[r2SCAN on HSE06 geometries] AlN, H in an interstitial position complexed with a N interstitial, charge -1, spin 1/2, about Cs symmetry, nucleus: N with 4 Al at 1.76 to 1.94 Å and 1 N at 2.00 Å, part of the defect and with the most spin (remark: this charge is never the stable one; in a test radical the isotropic part was over 25% off the all-electron value): ¹⁴N isotropic hyperfine coupling constant = 47.1 MHz, ¹⁴N anisotropic hyperfine constant b (A∥ = a + 2b) = 32.4 MHz
[r2SCAN+rVV10] TaN(100) slab (cubic polymorph), initially bare, with Cl surface coverage of 5.2 atoms per square nanometre, 0.77 nm² cell (remark: r2SCAN+rVV10's magnetism here may be an artefact; the starting surface has a lower form): average Bader charge, before surface modification, on surface Ta atoms that receive 1 added Cl = 1.90 e, mean QTAIM (Bader) atomic charge of surface Ta in the modified surface, 1 added Cl attached = 2.23 e, average initial length of the Ta–N back bonds left unbroken by the modification, for surface Ta atoms that bond to 1 added Cl = 2.189 Å, dbb(Ta–N), mean over intact back bonds, after modification, surface Ta bonded to 1 added Cl = 2.204 Å
[ωB97M-V//r2SCAN+rVV10] α-cristobalite SiO2(101) surface with 4.9 Si-H groups per nm², reaction HfCl4 → HfCl3* + Cl* (opening one of the surface's Si-O bonds), 1.63 nm² cell (remark: r2SCAN+rVV10 missed its lab check on barriers): ΔE‡ (from the adsorbed state) = 1.44 eV, transition-state level, with the zero of energy at the separated reactants = 1.00 eV
[PBEsol (partly with r2SCAN force constants) + T-matrix and Boltzmann transport] 3C-SiC (F-43m, #216), Rh-on-C substitution, charge +1, no free-carrier scattering (remark: the same calculation in r2SCAN missed its lab check on dopants that give free carriers; the defect's scattering is probably a little low; may not be converged in the phonon mesh; from a small supercell, whose images affect the defect strongly): defect density required to reduce the lattice thermal conductivity by 10% at 300 K = 4.3e+18 cm^-3, defect density required to reduce the lattice thermal conductivity by 50% at 300 K = 5.9e+19 cm^-3
[ωB97M-V//ωB97X-D3(BJ)] Cl⁻ + Au(CO)⁺ ion-pair channel of gas-phase AuCl(CO) under electron impact (remark: not checked against measurements): thermochemical threshold at 0 K = 8.41 eV
[DD-PBE0 on HSE06 geometries] GaN, O-on-N substitution complexed with the Ga vacancy, charge +1, spin 3/2, about Cs symmetry, nucleus: N with 4 Ga at 1.94 to 1.96 Å, 2.98 Å from the atom with the most spin, mean of 2 alike (remark: a state with opposed spins is lower; the ground state is unsure): ¹⁴N isotropic hyperfine coupling constant = 1.56 MHz, ¹⁴N anisotropic hyperfine constant b (A∥ = a + 2b) = 0.88 MHz, ¹⁴N quadrupole coupling constant e²qQ/h = 0.15 MHz, Voronoi spin population of the atom = 0.047 electrons
[PBEsol on HSE06 geometries] HfSiO4 (I41/amd, #141), Si vacancy, charge -2, spin 1, about C2 symmetry, nucleus: Si with 4 O at 1.62 to 1.63 Å, 3.4 Å from the atom with the most spin, mean of 2 alike (remark: this charge is never the stable one; the isotropic part lacks core polarization): A_iso(²⁹Si) = 0.19 MHz, anisotropic ²⁹Si hyperfine constant b (A∥ = a + 2b) = -0.22 MHz
[RPBE on rescaled rev-vdW-DF2 geometries] substitutional C at the Ta site 3.3 Å below the Si-terminated TaSi2(10-12) surface, C relaxes off the site (remark: the same calculation in rev-vdW-DF2 missed its lab check on pure metals; a host atom moved far off its site; reference state: a host atom moved far off its site; reference state: metastable, as the impurity lies lower away from the site): seg. energy (ref. like site at depth 4.2 Å, negative favors this site) = -0.87 eV
[DD-r2SCAN] Si, B at a substitutional site complexed with Ni in an interstitial position, net spin 1 μB at charge 0 and 0 μB at charge -1 (remark: from an extrapolated curve; such barriers missed their lab check, and real ones can be far lower): height of the crossing point above the initial-state minimum in the configuration coordinate diagram, hole capture at q = -1 = 0.14 eV
[RPBE//rev-vdW-DF2] the reaction Ru(hfac)2(CO)2* → Ru(CF3C(O)CC(CF3)O)(hfac)(CO)2* + H* on Ru(0001), hfac: hexafluoroacetylacetonate: transition-state energy relative to the gas-phase reactant = 2.28 eV
[ωB97M-V//ωB97X-D3(BJ)] gaseous Ru(CO)2(PMe3), name: dicarbonyl(trimethylphosphine)ruthenium: singlet–triplet splitting ΔEST (triplet minus singlet, no ZPE) = 0.38 eV
[PBEsol on r2SCAN geometries] Ta2N (P-31m, #162), Mn interstitial migration (remark: not checked against measurements): in-plane migration barrier, (001) plane = 1.03 eV, Em (3D) = 1.40 eV, formation energy of the highest transition state for Mn migration, referenced to bulk Mn = 6.15 eV, relative energy of the true interstitial configuration, referenced to the most stable configuration with the atom on a host site = 0.00 eV, direct interstitial hopping barrier (no intermediate substitutional configuration) = 1.03 eV
[detailed balance with unit sticking on RPBE//rev-vdW-DF2] CH3CHO/RuAl(100) (Al-terminated) (remark: the same calculation in rev-vdW-DF2 missed its lab check on binding energies): log₁₀ of the desorption rate coefficient in s⁻¹ at 200 °C = 7.1, log₁₀ of the desorption rate coefficient in s⁻¹ at 300 °C = 8.9, log₁₀ of the desorption rate coefficient in s⁻¹ at 400 °C = 10.2
[HSE06 on r2SCAN+rVV10 geometries] wurtzite-type Al0.83Sc0.17N with lanthanum substituted on 8.33% of the cation sites, stress-free, one quasi-random Al36Sc8La4N48 cell, lowest unconstrained path found for polarization reversal in 48 formula units: calculated electronic band gap (at the transition state) = 3.53 eV
[a mean-field microkinetic model on r2SCAN+rVV10//rev-vdW-DF2 (worse than guessing on published processes)] thermal ALD recipe for PtSi (pulse order: PtF6, SiCl4, H2) on PtSi(011) with Si surface termination (b < a < c cell), doses: 10 Pa for 2 s then 100 Pa for 10 s then 100 Pa for 10 s, with 5 s purges (remark: this model missed its lab check; saturation is unsure, as dense layers rebuild the surface; no growth of PtSi; that may be false, as this functional puts deposition too far uphill): net Pt deposition per ALD cycle at 100 °C = 0.00 atoms/nm², net Si deposition per ALD cycle at 100 °C = 0.00 atoms/nm²
[rev-vdW-DF2] BBB/Mo(110) adsorption system: net Bader charge of the adsorbate = -1.46 e, adsorbate-induced work function change, one adsorbate per 1.12 nm² = 0.25 eV, highest harmonic vibrational frequency of the adsorbate = 1006 cm^-1
[PBE0-D3(BJ)//ωB97X-D3(BJ)] gas-phase dissociative electron attachment e⁻ + Ru(EtCp) → Ru + EtCp⁻ (remark: not checked against measurements; an atom's spin-orbit lowering may be too small): thermochemical threshold at 0 K = 1.43 eV
[r2SCAN-D4/SMD//B3LYP-D4] hydrolytic Si–N scission by liquid H2O in a Si(NH2)3-NHSiF3 cluster representing silicon nitride, 3 further explicit waters, in pure water, associative path (remark: this method missed its lab check; in ωB97M-V/SMD it lies below a neighboring minimum, so is no barrier from that side): relative Gibbs energy of TS2 (2 H transfers, 25 °C, separated reactants = 0) = 49.8 kJ mol⁻¹
[PBEsol] CSL Σ3 asymmetric tilt grain boundary (22-1)/(001), common axis [1-10], in fcc rhodium (remark: not checked against measurements): work of separation, W_sep = 4.30 J m-2
[RPBE] YSi (Cmcm, #63), Cl in an interstitial position (remark: not checked against measurements): relative formation energy of Cl (most stable site = 0) under extreme Y-rich conditions, at which a native defect forms at no energy cost = 2.73 eV, relative formation energy of Cl (most stable site = 0) under extreme Si-rich conditions, at which a native defect forms at no energy cost = 0.59 eV, formation energy above that of the most favorable Cl site, for chemical potentials at the middle of their allowed range = 1.12 eV
[LC-ωPBE-D3(BJ)/SMD//B3LYP-D4] aqueous cleavage of the Hf-N bond of Hf(NH2)3-NHHf(NH2)3 (a cluster model of a nitrogen-rich nitride of Hf) by H2O2 (keeping its O-O bond), 3 further explicit waters, etchant at 1 mol/L, a path on which the metal first binds the new group (remark: this method missed its lab check; in ωB97M-V/SMD it lies below a neighboring minimum, so is no barrier from that side; includes the metal's uptake of water; the metal may hold too few waters; forms with a further bridge, which can be much lower, were left out): relative Gibbs energy of TS3 (Hf-N scission, 25 °C, separated reactants = 0) = -455.4 kJ mol⁻¹
[RPBE//rev-vdW-DF2] dissociation step *CCC → *C2 + *C on the (111) facet of Ir: forward activation barrier from the adsorbed reactant = 1.01 eV
[r²SCAN] O vacancy near the SiO2/strained-Si0.75Ge0.25(001) interface, strain set by Si, 5.6 Å into the amorphous SiO2 from interface 2, at a site bonded to 2 Si (remark: one site in one model; shallow levels aren't counted): thermodynamically stable charge state for all Fermi levels in the Si0.75Ge0.25 gap = 0.00 e
[RPBE//rev-vdW-DF2] Mo3Al (Pm-3n), (211) surface, outer planes as cut: Mo2/Al2Mo2/Mo2/Mo2 at depths of 0.0/0.5/1.0/2.0 Å (remark: not checked against measurements): specific surface energy = 2.69 J m-2